Computed values

| Formula | Space group | System | Functional | Remark | Result |
|---|---|---|---|---|---|
| KCaSb | P4/nmm | - | DFT-LDA | - | calculated minimum direct energy gap 1.593 eV |
| LiGaSeS | I212121 | -0.75% biaxial strain in the (001) plane | HSE06 hybrid DFT | without LO-TO splitting | top zone-centre optical mode 363 1/cm |
| ordered BeS$_{0.5}$Se$_{0.5}$ | I$\bar{4}$2d | - | WC | - | calculated band-gap energy 3.69 eV |
| TaNbWMo | I4/mmm | -0.5% biaxial strain in the (001) plane | r2SCAN+SOC | - | average DOS within approximately ±0.2 eV of the Fermi level 0.628 states/eV per atom; strain energy E$_s$ 1.068 meV per atom; half-trace of the in-plane stress tensor (compression negative) -2.024 GPa |
| ordered Hg$_{0.25}$Zn$_{0.75}$Te$_{0.25}$S$_{0.75}$ | Cm | - | WC | - | cell volume per atom 22.6 Å^3/atom |
| Ta$_3$Mn$_2$Fe | P4/mmm | - | r2SCAN meta-GGA | - | lowest optical-branch frequency at the BZ center (negative for an imaginary mode) 85.09 1/cm |
| Li$_2$AgPS$_4$ | I$\bar{4}$2m | - | DFT (PBEsol) | - | electron band mass 0.59 m0 |
| Ti$_2$InC MAX phase | - | -1.5% axial strain in the [0001] direction | r2SCAN meta-GGA | - | average DOS within approximately ±0.2 eV of the Fermi level 0.291 states/eV per atom; strain energy E$_s$ 2.719 meV per atom; uniaxial stress (tension positive) -3.868 GPa |
| Ti$_6$Al$_3$CN$_2$ | Cm | - | TASK | - | average DOS within approximately ±0.4 eV of the Fermi level 0.418 states/eV per atom |
| FeCoNiZnN | Pmmm | - | PBEsol+SOC | - | net magnetization 0.64 μ_B/atom |
| Mg$_4$IrAuIn$_2$ | P$\bar{6}$m2 | - | r2SCAN+rVV10 | - | E$_f$ -0.36 eV per atom |
| CaCuAl | P$\bar{6}$2m | - | HISS | - | calculated band-gap energy 0.00 eV |